According to DFT (r2SCAN), TbCuO2 in R-3m has a r2SCAN-BTE phonon thermal conductivity at 300 K, maximised over all directions of 16.33 W m-1 K-1.